When FeAl (iron monoaluminide) (#74) (under 4 GPa) is calculated with DFT-r2SCAN (remark: doubtful: the cells may differ in a second way, such as a distortion that only some of them made, so their differences needn't come from the stated change), the magnetization M is 1.06 μB per atom. When Y₆Co₄NiPd (#139) is calculated with DFT-PBEsol, the magnetization M is 0.16 μB per atom. When KGdPo₂ (#194) is calculated with DD-RSH-CAM, the magnetization M is 1.75 μB per atom. We ran DFT-HSE06 on MgMn₃SeSTe₂ (#6) (remark: not the ground state) and found that its magnetization M is 1.88 μB per atom.